Calculated properties

When the reaction O-[C3H9Si]* + HfI4 → O-HfI3* + [C3H9Si]I at a full inhibitor layer of (dimethylamino)trimethylsilane (bound by SiMe3(NMe2) + H* → SiC3H9* + C2H7N; 2.8 per nm²), less one molecule per cell, on amorphous SiO2 with 4.1 OH per nm² (1.45 nm² cell, gas at 10 Pa) is calculated with transition-state theory on rev-vdW-DF2//r²SCAN+rVV10 (remark: not checked against measurements; an unconfirmed saddle; one patch of a glass that a learned potential made; the slab has a lower form; with estimated vibrations), the log10 k$_{fwd}$ (k$_{fwd}$ in s⁻¹, adsorbed reactant) at 250 °C is -8.5. When interstitial O in amorphous InGaZnO4 of low density (4.75 g/cm³) (at a site where it rests at charge 0 as a peroxide ion, with O bonded to Ga at 1.90 Å, Ga at 1.95 Å, and O bonded to Zn at 2.07 Å, In at 2.33 Å) is calculated with DFT-HSE06 (remark: a learned potential made the glass; not checked against measurements, and a related check on crystals missed; a single hole may be bound too weakly; one site in one model), the effective correlation energy U is -0.36 eV. When adsorbed GeH$_4$ on bare Rh(111) (coverage 1.01 per nm², reacted: split into GeH (on Rh) and 3 × H (on Rh), 3 Ge-H bonds opened) is calculated with vdW-DF2, the shortest interfacial Ge-Rh bond, adsorbate Ge to substrate Rh is 2.45 angstrom. We ran HSE06 on r²SCAN+rVV10 geometries on an (010)-oriented 180° domain boundary in polar orthorhombic HfO$_2$, space group Pca2_1 (no reversal of the tetragonal pattern, no shift of the polar layers, a strained +3% and b strained 0% in the plane normal to the polar axis) (remark: not checked against measurements; the step's two ends differ) and found that its domain-wall migration barrier for a one-step shift of the whole wall, with O staying in its cation tetrahedron is 78.7 mJ/m².